Calculations on an In atom (bonded to 6 O; 3.82 Å from the defect) at an O vacancy (charge +2; the missing O was bonded to 1 In, 1 Ga and 1 Zn; nearest metals Zn at 2.4 Å, In at 2.5 Å, Ga at 2.7 Å, Zn at 3.0 Å and In at 3.2 Å) in underdense amorphous InGaZnO$_{4}$ of density 5.53 g/cm³ with HSE06 on r2SCAN geometries (remark: such values missed their lab check, which had only other elements; a learned potential made the glass) yield a quadrupole coupling C_Q of ¹¹⁵In of -190 MHz.